We ran r2SCAN on r2SCAN+rVV10 geometries on a surface O atom (bonded to 3 Zr, and to Cl of the adsorbate; 0.9 Å below the adsorbate-free surface's top heavy atom) beside intact adsorbed ClF3 on hydroxylated monoclinic ZrO2(-111), with 4.5 bridging OH per nm² (coverage 0.75 per nm²) (remark: at best metastable, as a reacted form is lower) and found that its Bader charge of O (ground state) is -1.09 e and its Bader charge of O (with the core hole, counting its charge) is -0.72 e.
We ran rev-vdW-DF2 on the reaction Ir(MeCp)(chd)* → Ir(cyclo[C(CH2)CHCHCHCH])(chd)* + H* on Ir(211) precovered with 1.6 (MeCp) per nm² (1.82 nm² cell, chd: 1,3-cyclohexadiene) and found that its C-H distance in the transition state (breaking bond) is 1.50 Å, its magnitude of the transition state's imaginary frequency (rigid slab) is 838 cm-1, its net Bader charge on the adsorbate in the transition state is -0.09 e and its zero-point correction to the forward barrier is -0.12 eV.
We ran DD-PBE0 on HSE06 geometries on vanadium substituting for Ga in zinc-blende gallium monoarsenide in F-43m, No. 216 (charge -1, spin 3/2, about C3v symmetry, nucleus: As with 4 Ga at 2.44 to 2.45 Å, 6.31 Å from the atom with the most spin, mean of 3 alike) (remark: rough, as it's sensitive to the k-mesh) and found that its quadrupole coupling eQVzz/h of ⁷⁵As is -12.6 MHz.
We ran rev-vdW-DF2 on an ordered monolayer of the thiol C7H8S (R-SH → RS* + ½ H2, R = benzyl) on bare Cu(100) (3.94 molecules per nm², 2 per cell) (remark: without the metal adatoms that real thiolates bind) and found that its mean number of bonds to the surface is 4 per molecule and its mean bond length from the molecule's S to the surface's Cu is 2.36 Å.
When Be substituting for Al adjacent to S substituting for N (BeAl–SN) in 2H-aluminium nitride (charge +1, spin 1/2, about Cs symmetry, nucleus: Al with 4 N at 1.89 to 1.90 Å, 2.85 Å from the atom with the most spin) is calculated with PBEsol on HSE06 geometries (remark: the isotropic part lacks core polarization), the isotropic ²⁷Al hyperfine coupling a is 7.01 MHz and the axial ²⁷Al hyperfine coupling b (A∥ = a + 2b) is 0.46 MHz.
When the aqueous conversion of [Mn(C10H12N2O8)(H2O)]²⁻ (pentagonal bipyramidal, sextet, ligand bound by 2 amine N and 4 carboxyl O) to [Mn(C10H12N2O8)(H2O)2]²⁻ (capped octahedral, sextet, ligand bound by 2 amine N and 3 carboxyl O) (balanced by liquid water; ligand, in any protonation state: ethylenediaminetetraacetate) is calculated with r2SCAN-D4/SMD//B3LYP-D4 with no outer waters (remark: not checked against measurements), the standard Gibbs energy change at 25 °C is 22.5 kJ/mol.
When Cr diffusion via vacancies in cubic nickel disilicide in Fm-3m, No. 225 (occupying the Ni lattice site, associated with a missing Ni atom) is calculated with r²SCAN, the Bader charge of Cr (at the transition state) is 0.66 e, the magnetic moment of Cr (at the transition state) is 2.96 μB, the relaxation volume (at the transition state) is 7.5 Å³, the shortest Cr-Si distance (at the transition state) is 2.30 Å and the shortest Cr-Ni distance (at the transition state) is 2.60 Å.
When Y substituting for Hf adjacent to the Li interstitial (Y_Hf–Li_i) in monoclinic hafnium(IV) oxide in P2_1/c, No. 14 (charge -1, spin 1/2, about C1 symmetry, nucleus: Hf with 7 O at 2.06 to 2.27 Å and 1 Li at 2.44 Å, with the most spin) is calculated with PBEsol on HSE06 geometries (remark: this charge is never the stable one), the net spin on the atom (in its Voronoi cell) is 0.229 electrons.
We ran PBE0-D3(BJ)/SMD//B3LYP-D4 with no outer waters and a literature proton hydration energy on the solution-phase equilibrium [Sc(C4H4O6)(H2O)4]⁺ ⇄ [Sc(C4H3O6)(H2O)4] + H⁺ (solvent: water) (ligand, in any protonation state: L-tartrate) (remark: the same calculation in ωB97M-V/SMD missed its lab check; the method's mean absolute error on like measurements is 4.1 log units) and found that its pKa at 25 °C is 4.5.
When O diffusion along the coincidence interface of Ir(111) with N-terminated TiN(111) (matched at 16:13 surface cells, rotated by 13.9°, TiN strained by 0.8% and 0.8%) is calculated with GGA-PBEsol (remark: the same calculation in r2SCAN missed its lab check; an idealized interface; metastable, as the host can rebuild around the defect; some host atoms leave their sites in the lowest form), the segregation energy from its most stable site in bulk Ir (negative if bound) is -2.76 eV.
When N diffusing along the (10-11)[1-210] STGB of hcp Ti is calculated with GGA-PBEsol (remark: the same calculation in r2SCAN missed its lab check), the migration barrier of the interstitial N (along [1-210]) is 2.06 eV and the migration barrier of the interstitial N (along [10-1-2]) is 2.36 eV.
When Si substituting for Al at the coincidence interface of Al-terminated θ-CuAl2(001) with Ti(0001) (one solute atom per 1.08 nm², matched at 3:15 surface cells, rotated by 15°, Ti strained by 0.1% and -3.6%) is calculated with RPBE (remark: the same calculation in r2SCAN missed its lab check; an idealized interface, with no sites tried inside the Ti; the partner has distorted; may depend strongly on the coverage; the interface was relaxed in a higher electronic state; the fracture surfaces are metastable; the conductor would break within itself first), the Rice-Wang change in the work of separation per solute atom (negative if embrittling) (solute on the CuAl2 fracture surface) is 0.48 eV.
We ran rev-vdW-DF2 on the elementary step Al(N(CH3)2)F2* ⟶ AlF2* + N(CH3)2* on Al/Ru-terminated RuAl(110) (remark: this method puts whole depositions too far uphill) and found that its reaction energy (each species adsorbed separately) is 0.46 eV.
When Al substituting for Si adjacent to P substituting for Si (AlSi–PSi) in orthorhombic disilicon dinitride oxide in Cmc2_1, No. 36 (charge +1, spin 1/2, about C1 symmetry, nucleus: Si with 1 O at 1.62 Å and 3 N at 1.70 to 1.76 Å, 1.76 Å from the atom with the most spin) is calculated with DD-PBE0 on HSE06 geometries (remark: the isotropic part lacks core polarization), the isotropic ²⁹Si hyperfine coupling a is 26.8 MHz and the axial ²⁹Si hyperfine coupling b (A∥ = a + 2b) is 0.19 MHz.
When the pre-reaction complex of the gas-phase protolysis Al(CH3)3 + (CH3)2NNH2 → Al(CH3N(CH3)NH)(CH3)2 + CH4 (spin-zero state) is calculated with ωB97X-D3(BJ), the H-C distance (bond that the reaction forms) is 2.68 Å and the H-C Mayer bond order (bond that the reaction forms) is 0.00.
We ran G0W0@ωB97X-D3(BJ)//ωB97X-D3(BJ) on gaseous Sb(OH)2 (name: dihydroxoantimony) (remark: not checked against measurements) and found that its binding energy of occupied level 7 (counted from the highest, with levels of like energy grouped) is 12.8 eV, its binding energy of occupied level 8 (counted from the highest, with levels of like energy grouped) is 13.1 eV, its binding energy of occupied level 9 (counted from the highest, with levels of like energy grouped) is 14.4 eV, its binding energy of occupied level 10 (counted from the highest, with levels of like energy grouped) is 14.8 eV, its binding energy of occupied level 11 (counted from the highest, with levels of like energy grouped) is 16.8 eV and its binding energy of occupied level 12 (counted from the highest, with levels of like energy grouped) is 18.5 eV.